First-principles data

| crystal | system | theory | remark | result |
|---|---|---|---|---|
| Σ5 (210)[001] symmetric tilt grain boundary in fcc Cu | 0 K tensile test along the boundary normal without Poisson contraction, 30-site bicrystal, smallest width 3.6 Å, boundary separation 12 Å, cutoff energy 450 eV, strain referenced to the pristine bicrystal length, tensile positive | DFT (PBEsol) | - | normal traction at 18% strain 20.2 GPa; normal traction at 21% strain 21.4 GPa |
| interstitial C at the Σ9 (114)[1-10] symmetric tilt grain boundary in bcc Mo | one C atom per 0.21 nm² of boundary, pulled along its normal at 0 K with the lateral lattice held, 36-site bicrystal 4.5 Å across at its narrowest with boundaries 14 Å apart, strain counted from the clean bicrystal's length, tension positive | DFT (PBEsol) | not fully relaxed | normal traction at 19.5% strain 24.6 GPa; normal traction at 21% strain 25.3 GPa |
| P at an interstitial site in the Σ3(111)[1-10] symmetric tilt grain boundary of bcc W | 0 K tensile test normal to the GB at fixed cross section, one P solute per 0.17 nm² of GB, bicrystal model with 30 sites, 4.5 Å smallest width and 14 Å GB spacing, elongation relative to the clean bicrystal, tension positive | RPBE | - | normal traction at 0% strain -14.9 GPa; normal traction at 3% strain -1.6 GPa; normal traction at 6% strain 8.2 GPa; normal traction at 9% strain 15.9 GPa; normal traction at 12% strain 21.9 GPa; normal traction at 15% strain 23.3 GPa |
| the Σ11 (113)[1-10] symmetric tilt grain boundary in fcc Ir | pulled along its normal at 0 K with the lateral lattice held, 22-site bicrystal 2.7 Å across at its narrowest with boundaries 13 Å apart, 450 eV cutoff, strain counted from the clean bicrystal's length, tension positive | RPBE | - | normal traction at 0% strain 0.4 GPa; normal traction at 3% strain 15.5 GPa; normal traction at 6% strain 26.6 GPa; normal traction at 9% strain 33.6 GPa |
| the Σ7 (321)[-111] symmetric tilt grain boundary in fcc Al | pulled along its normal at 0 K with the lateral lattice held, 52-site bicrystal 4.9 Å across at its narrowest with boundaries 14 Å apart, 450 eV cutoff, strain counted from the clean bicrystal's length, tension positive | DFT (r2SCAN) | - | normal traction at 0% strain 0.2 GPa; normal traction at 3% strain 3.8 GPa; normal traction at 6% strain 5.7 GPa; normal traction at 9% strain 7.1 GPa; normal traction at 12% strain 8.4 GPa; normal traction at 15% strain 9.4 GPa |